Calculated properties

scalar-relativistic r2SCAN gives the N–Cs pair (neutral atoms, isolated) (lowest-energy spin-unrestricted solution found) a spin-squared expectation value ⟨S²⟩ at 0.2 Å of 2.00, a spin-squared expectation value ⟨S²⟩ at 0.25 Å of 2.00, a spin-squared expectation value ⟨S²⟩ at 0.3 Å of 0.00, a spin-squared expectation value ⟨S²⟩ at 0.35 Å of 0.00, a spin-squared expectation value ⟨S²⟩ at 0.4 Å of 0.00 and a spin-squared expectation value ⟨S²⟩ at 0.45 Å of 0.00.
scalar-relativistic r2SCAN gives the Ar–Br pair (neutral atoms, isolated) (lowest-energy spin-unrestricted solution found) a spin-squared expectation value ⟨S²⟩ at 0.5 Å of 3.76, a spin-squared expectation value ⟨S²⟩ at 0.6 Å of 3.76, a spin-squared expectation value ⟨S²⟩ at 0.7 Å of 3.76, a spin-squared expectation value ⟨S²⟩ at 0.8 Å of 0.75, a spin-squared expectation value ⟨S²⟩ at 0.9 Å of 0.75 and a spin-squared expectation value ⟨S²⟩ at 1 Å of 0.75.
scalar-relativistic r2SCAN gives the Zn–Tl pair (neutral atoms, isolated) (lowest-energy spin-unrestricted solution found) a spin-squared expectation value ⟨S²⟩ at 2.4 Å of 0.76 and a spin-squared expectation value ⟨S²⟩ at 2.6 Å of 0.76.
scalar-relativistic r2SCAN gives the Ru–Re pair (neutral atoms, isolated) (lowest-energy spin-unrestricted solution found) a spin-squared expectation value ⟨S²⟩ at 0.35 Å of 1.75, a spin-squared expectation value ⟨S²⟩ at 0.4 Å of 3.76, a spin-squared expectation value ⟨S²⟩ at 0.45 Å of 8.76, a spin-squared expectation value ⟨S²⟩ at 0.5 Å of 8.75, a spin-squared expectation value ⟨S²⟩ at 0.6 Å of 8.75 and a spin-squared expectation value ⟨S²⟩ at 0.7 Å of 8.75.
scalar-relativistic r2SCAN predicts that the Ar–Mn pair (neutral atoms, isolated) (lowest-energy spin-unrestricted solution found) has a spin-squared expectation value ⟨S²⟩ at 1.1 Å of 3.76, a spin-squared expectation value ⟨S²⟩ at 1.2 Å of 3.76, a spin-squared expectation value ⟨S²⟩ at 1.3 Å of 3.76, a spin-squared expectation value ⟨S²⟩ at 1.4 Å of 3.76, a spin-squared expectation value ⟨S²⟩ at 1.5 Å of 3.77 and a spin-squared expectation value ⟨S²⟩ at 1.6 Å of 8.78.
scalar-relativistic r2SCAN gives the Na–Sr pair (neutral atoms, isolated) (lowest-energy spin-unrestricted solution found) a spin-squared expectation value ⟨S²⟩ at 1.1 Å of 0.83, a spin-squared expectation value ⟨S²⟩ at 1.2 Å of 0.83, a spin-squared expectation value ⟨S²⟩ at 1.3 Å of 0.83, a spin-squared expectation value ⟨S²⟩ at 1.4 Å of 0.93, a spin-squared expectation value ⟨S²⟩ at 1.5 Å of 0.91 and a spin-squared expectation value ⟨S²⟩ at 1.6 Å of 0.90.
scalar-relativistic r2SCAN predicts that the Tc–Ru pair (neutral atoms, isolated) (lowest-energy spin-unrestricted solution found) has a spin-squared expectation value ⟨S²⟩ at 1.3 Å of 3.76, a spin-squared expectation value ⟨S²⟩ at 1.4 Å of 1.32, a spin-squared expectation value ⟨S²⟩ at 1.5 Å of 1.18, a spin-squared expectation value ⟨S²⟩ at 1.6 Å of 1.05, a spin-squared expectation value ⟨S²⟩ at 1.8 Å of 1.01 and a spin-squared expectation value ⟨S²⟩ at 2 Å of 4.01.
scalar-relativistic r2SCAN predicts that an isolated pair of neutral Ti and Xe atoms (lowest electronic state found, spin-unrestricted) has a spin-squared expectation value ⟨S²⟩ at 0.6 Å of 2.01, a spin-squared expectation value ⟨S²⟩ at 0.7 Å of 2.01, a spin-squared expectation value ⟨S²⟩ at 0.8 Å of 2.00, a spin-squared expectation value ⟨S²⟩ at 0.9 Å of 2.00, a spin-squared expectation value ⟨S²⟩ at 1 Å of 2.00 and a spin-squared expectation value ⟨S²⟩ at 1.1 Å of 6.01.
scalar-relativistic r2SCAN predicts that the Mg–K pair (neutral atoms, isolated) (lowest-energy spin-unrestricted solution found) has a spin-squared expectation value ⟨S²⟩ at 0.9 Å of 0.77, a spin-squared expectation value ⟨S²⟩ at 1 Å of 0.78, a spin-squared expectation value ⟨S²⟩ at 1.1 Å of 0.82, a spin-squared expectation value ⟨S²⟩ at 1.2 Å of 0.80, a spin-squared expectation value ⟨S²⟩ at 1.3 Å of 0.79 and a spin-squared expectation value ⟨S²⟩ at 1.4 Å of 0.79.
scalar-relativistic r2SCAN gives the Cs–Os pair (neutral atoms, isolated) (lowest-energy spin-unrestricted solution found) a spin-squared expectation value ⟨S²⟩ at 0.9 Å of 0.75, a spin-squared expectation value ⟨S²⟩ at 1 Å of 0.75, a spin-squared expectation value ⟨S²⟩ at 1.1 Å of 0.75, a spin-squared expectation value ⟨S²⟩ at 1.2 Å of 0.75, a spin-squared expectation value ⟨S²⟩ at 1.3 Å of 0.75 and a spin-squared expectation value ⟨S²⟩ at 1.4 Å of 0.76.
scalar-relativistic r2SCAN predicts that the N–Au pair (neutral atoms, isolated) (lowest-energy spin-unrestricted solution found) has a spin-squared expectation value ⟨S²⟩ at 1.1 Å of 2.01, a spin-squared expectation value ⟨S²⟩ at 1.2 Å of 2.01, a spin-squared expectation value ⟨S²⟩ at 1.3 Å of 2.01, a spin-squared expectation value ⟨S²⟩ at 1.4 Å of 2.02, a spin-squared expectation value ⟨S²⟩ at 1.5 Å of 2.02 and a spin-squared expectation value ⟨S²⟩ at 1.6 Å of 2.02.
scalar-relativistic r2SCAN gives the As–Lu pair (neutral atoms, isolated) (lowest-energy spin-unrestricted solution found) a spin-squared expectation value ⟨S²⟩ at 0.8 Å of 2.01, a spin-squared expectation value ⟨S²⟩ at 0.9 Å of 2.01, a spin-squared expectation value ⟨S²⟩ at 1 Å of 2.00, a spin-squared expectation value ⟨S²⟩ at 1.1 Å of 2.00, a spin-squared expectation value ⟨S²⟩ at 1.2 Å of 2.01 and a spin-squared expectation value ⟨S²⟩ at 1.3 Å of 0.00.